First-principles data

- CaAgCuSi2, (100) film, about 8 Å thick, with Zn for the outermost Ag: HSE06 DOS within ~0.2 eV of E_F 0.292 states/eV per atom
- Ba₆Cu₃Al₂Ga₁₉ (space group P2), pair in the far arrangement: HSE12s (remark: doubtful) DOS within ~0.4 eV of E_F 0.300 states/eV per atom
- AuCuSn₃ (space group P-1), neutral Au_Cu, simulation box of 30 atoms: HSE06 DOS within ~0.4 eV of E_F 0.365 states/eV per atom
- Cs₂AgCuO₄ (space group Amm2): PBEsol enthalpy of formation -0.88 eV/atom
- Sc₅ZrIn₄(110) surface (space group P4/mmm), t_film = 7.0 Å: vdW-DF3-opt1 DOS within ~0.2 eV of E_F 1.173 states/eV per atom
- Zr5C4N (space group Immm), (010) surface, 7.0 Å film: r2SCAN mean NN distance 2.279 Å, separation of the film's two opposite outermost atomic planes 4.683 Å, minimum nearest-neighbour distance 2.221 Å
- Au₂Sn(101) surface (space group I4/mmm), t_film = 17.0 Å: SOGGA electron work function 4.20 eV
- ZrNbNO₃ (space group P2₁), Hf_Zr, 1 out of 4: HSE06 theoretical width of the largest electronic gap close to E_F 3.776 eV, theoretical E_gap (HOMO-LUMO) 3.776 eV
- InBiS2 (space group C2/m), (010) surface, 3.7 Å film: LDA (remark: doubtful: it includes the strain energy of another functional's geometry) surface energy per unit area 0.46 J/m2
- Sc₃SiTe₂(010) surface (space group C2/m), t_film = 18.0 Å: PET-OMat-S (machine-learned potential) surface energy per unit area 1.26 J/m2
- CrPt₆In (space group P4/mmm), Nb_Cr, 1 out of 4: HSE06 DOS within ~0.4 eV of E_F 0.495 states/eV per atom, spin polarization near the Fermi level 7.41 %, total magnetization of the cell 12.39 μB, largest on-site spin moment 3.383 μB
- ordered GaSe₀.₅S₀.₅ (space group R3m), sheet, 3 ML: HSE06@PBE theoretical band gap 2.25 eV